Computed values

Cd4 Hg4 S5 Te3 (space group Pm) by DFT (r2SCAN) -> lattice parameter a 7.527 Å, b lattice parameter 4.349 Å, c 14.47 Å
intermetallic Pt5PdCu6 (space group P2/m), (001) surface plane, 6.5 Å film by DFT-PBEsol -> DOS within ~0.2 eV of EF 1.004 states/eV per atom
MgSc2Pd3 (space group P-3m1), (10-10) surface, 11.9 Å film by WC -> DOS within ~0.2 eV of EF 0.609 states/eV per atom
intermetallic Ti5Ru4Cu (space group P4/m), (101) surface plane, 11.1 Å film by HISS -> theoretical electronic band gap 0.00 eV
titanium arsenide Ti4As3 (space group I-43d), neutral As vacancy, 28-atom cell by rSCAN -> DOS within ~0.4 eV of EF 0.711 states/eV per atom
intermetallic Zr2NiAl8 (space group P4/mmm), substitutional Mn on the Ni site, 1 in 4 by DFT (r2SCAN) -> DOS within ~0.4 eV of EF 0.358 states/eV per atom
silver molybdenum bromide Ag2MoBr6 (space group R-3), free-standing 2D crystal, 1 layer by r2SCAN+rVV10 -> total magnetic moment per atom 0.22 μB per atom
SrPo (strontium polonide) (space group Fm-3m), (001) surface plane, 10.1 Å film by DFT (r2SCAN) -> surface formation energy 0.31 J m-2
TiAgAl2 (space group P4/mmm), neutral Ti-on-Al antisite, 32-atom cell, from the pure elements by SCAN+rVV10 (remark: doubtful: it includes the strain energy of another functional's geometry) -> defect formation enthalpy ΔHf 0.54 eV
As1 Sc3 Te2 (space group C2/c), (010) surface plane, 12.0 Å film by hybrid DFT (HSE06) (remark: doubtful: it includes the strain energy of another functional's geometry) -> surface formation energy 1.14 J m-2
trirutile Ta2VO6, substitutional Co on the Ta site, 1 in 8 by CAM-B3LYP (remark: not the ground state) -> theoretical energy gap between occupied and unoccupied states 4.301 eV, total spin moment per cell 12 Bohr magnetons, maximum local spin moment 2.681 Bohr magnetons
hafnium telluride Hf3Te2 (space group I4/mmm), substitutional Re on the Hf site (10-fold site), 1 in 15 by r2SCAN+rVV10 -> lattice parameter a 3.665 Å, c 18.14 Å, average of the 10 shortest interatomic distances from the doping site 2.982 Å, volumetric strain based on volume per atom -1.582 %
intermetallic Au2Al (space group Pnma) by MS-B86bl -> DOS within ~0.4 eV of EF 0.221 states/eV per atom
calcium silver germanide CaAgGe2 (space group P2_1/m), (010) surface plane, 8.5 Å film by vdW-DF2 (remark: doubtful: it includes the strain energy of another functional's geometry) -> surface formation energy 0.52 J m-2
intermetallic Mg2Au3Ag3 (space group Immm) by DFT-PBEsol -> average volume per atom 17.1 Å3/atom
B2 VRu (space group Pm-3m) by WC -> DOS within ~0.4 eV of EF 1.678 states/eV per atom